DFT results

rev-vdW-DF2 gives the reaction NCCN* → 2 CN* on Ru(10-15) a C-C distance in the transition state (breaking bond) of 1.78 Å, a magnitude of the transition state's imaginary frequency (rigid slab) of 495 cm-1, a net Bader charge on the adsorbate in the transition state of -1.66 e and a zero-point correction to the forward barrier of -0.07 eV.

B2GP-PLYP-D3(BJ)//ωB97X-D3(BJ) predicts that the gas-phase dissociative ionization e⁻ + V(NEtMe)3 → V(NEtMe)2 + NEtMe⁺ (rearranged) + 2 e⁻ (remark: not checked against measurements) has a thermochemical threshold energy at 0 K of 8.37 eV.

r2SCAN+rVV10 with spin–orbit coupling gives an adatom of H on free-standing monolayer WS2 (2H) under 2% biaxial compression (remark: such values missed their lab check) a transition level above valence band (0/-1) of 1.59 eV, a transition level below conduction band (0/-1) of 0.17 eV and a transition level relative to the vacuum level (0/-1) of -4.06 eV.

r2SCAN gives ZrPdGe (zirconium palladium germanide) (space group Pnma) (r²SCAN meta-GGA geometry, axes labelled c, a, b from longest to shortest) (remark: its Fermi surface is small, so slight doping could change this greatly) a mean Fermi velocity of 3.30 ×10⁵ m/s.

PBEsol predicts that Dy-doped wurtzite GaN with Dy on 33.3% of cation sites (0 GPa, Ga32Dy16N48 quasirandom supercell, single configuration, one polar domain) (remark: not checked against measurements) has a piezoelectric constant e33 of 1.73 C/m², a piezoelectric constant e31 of -0.62 C/m², a piezoelectric constant e15 of -0.33 C/m² and a piezoelectric constant e31,f of a clamped film of -1.57 C/m².

rev-vdW-DF2 gives N(CH3)3 adsorbed on W(110) (cell cross-section 1.14 nm^2) a mean adsorption energy per adsorbate (negative if bound) (0.9 per nm²) of -1.23 eV, a mean adsorption energy per adsorbate (negative if bound) (1.8 per nm²) of -1.14 eV, a mean adsorption energy per adsorbate (negative if bound) (2.6 per nm²) of -0.97 eV and a mean adsorption energy per adsorbate (negative if bound) (3.5 per nm²) of -0.84 eV.

r2SCAN+rVV10 predicts that a 6-atom Ag cluster on bare monoclinic HfO2(-111) (unreacted with the surface) (remark: this method missed its lab check; the flat form isn't level) has an energy of the heaped or upright form less the flat-lying form of -0.05 eV.

PBE0-D3(BJ) gives the gas-phase reaction Sr(NMe2)2 → Sr(NMe2) + NMe2 a Sr-N distance to the leaving ligand in the reactant of 2.279 Å, a total Wiberg-Mayer bond order to the leaving ligand of 0.34, a relaxed force constant of the bond that breaks of 159 N/m, a Bader charge on the leaving ligand in the reactant of -0.78 e and an electronic dissociation energy to unrelaxed fragments of 241 kJ/mol.

LAK on r2SCAN geometries predicts that an In atom (neighbours O at 2.09, 2.13, 2.14, 2.15 and 2.24 Å; nearest metal Ga at 2.98 Å; 2.21 Å from the defect) at an O vacancy (charge +1; the missing O was bonded to 1 In and 2 Ga; nearest metals Ga at 1.7 Å, Ga at 2.2 Å, In at 2.2 Å, In at 3.2 Å and Ga at 3.2 Å) in amorphous indium-gallium oxide (3:1 In:Ga) (remark: a learned potential made the glass; this form is never the stable one in HSE06) has a net s spin on the atom (in its PAW sphere) of 0.008 electrons, a net p spin on the atom (in its PAW sphere) of 0.021 electrons and a net d spin on the atom (in its PAW sphere) of 0.016 electrons.

scalar-relativistic r2SCAN gives an isolated pair of neutral Mg and Mo atoms (lowest electronic state found, the interaction energy over the bare nuclei's repulsion) (remark: not checked against measurements) a screening function (0.2 Å apart) of 0.259, a screening function (0.25 Å apart) of 0.200, a screening function (0.3 Å apart) of 0.156, a screening function (0.35 Å apart) of 0.125, a screening function (0.4 Å apart) of 0.103 and a screening function (0.45 Å apart) of 0.0850.

ωB97M(2)//PBE0-D3(BJ) predicts that the gas-phase reaction SeH(CF3) → Se + CHF3 (remark: not checked against measurements) has a reaction enthalpy at 298 K of 140.7 kJ/mol.

PBE0-D3(BJ)//ωB97X-D3(BJ) gives the gas-phase ion-pair formation e⁻ + SnH2(PMe3) → SnH(PMe3)⁺ + H⁻ + e⁻ (remark: not checked against measurements) a thermochemical threshold energy at 0 K of 7.88 eV.

RPBE//rev-vdW-DF2 predicts that the reaction CHCHCHCHCH* → CHCHCCHCH* + H* on Mo(110) has an activation barrier from the adsorbed reactant of 0.49 eV.

LDA gives a 180°-twisted PtSe2 bilayer with AbC AcB stacking (under a normal load of 2 GPa, stacking sequence read from the bottom, uppercase = anion) (remark: not checked against measurements) a calculated band gap of 0.3 eV.

r2SCAN predicts that a Ga atom (bonded to 4 O; 4.00 Å from the defect) at interstitial H (charge -1; as H on metal; nearest metals Ga at 1.7 Å, In at 2.3 Å, Ga at 2.5 Å, In at 2.8 Å and In at 3.1 Å) in amorphous In-Ga oxide (In:Ga = 1:5) (remark: not checked against measurements; a learned potential made the glass; usually not the lowest form at this charge; without the cell's charged background, about 0.2 eV higher per unit of positive charge; with the core hole its sign may differ) has an initial-state Ga 1s binding-energy shift (relative to its element's mean in the defect-free film) of 0.26 eV and an initial-state Ga 1s binding-energy shift (relative to the same atom without the defect) of -0.24 eV.

LDA predicts that polar orthorhombic (Pca21) ZrO2 with uncompensated vacancies on 4.69% of the O sites (stress-free, Zr32O61 cell, single domain, axis 1 the long one and 3 along the polarization as counted from fluorite) (remark: not checked against measurements) has a piezoelectric constant d33 of -7.3 pm/V, a piezoelectric constant d31 of 0.6 pm/V, a piezoelectric constant d32 of -2.5 pm/V, a piezoelectric constant d15 of -1.8 pm/V, a piezoelectric constant d24 of 8.6 pm/V and a piezoelectric constant d33,f of a clamped film (along c) of -7.97 pm/V.